Simulation summary

6-atom rhenium cluster supported on β-Si$_3$N$_4$(10$\bar{1}$0) bearing 4.5 NH$_2$ and 4.5 NH per square nanometre, most favorable adsorption geometry found, cluster unreacted with the surface by PBEsol (remark: the same calculation in r2SCAN+rVV10 missed its lab check; may include a change of the surface itself) → binding energy per atom relative to isolated adatoms (positive = bound) 5.11 eV, energy per atom relative to the bulk metal 3.00 eV, energy released per atom on forming the adsorbed cluster from free gas-phase atoms (positive if exothermic) 5.78 eV
a 4-atom Mg cluster on Si(100)-(2×1), with one H on each dimer atom, lowest form found, unreacted with the surface by rev-vdW-DF2 (remark: the same calculation in r2SCAN+rVV10 missed its lab check; the intact adatom is only metastable; rests on an intact structure that is metastable against reacting with the surface) → binding energy per atom relative to isolated adatoms (positive = bound) 0.16 eV, energy to remove one atom from the cluster as an isolated adatom 0.16 eV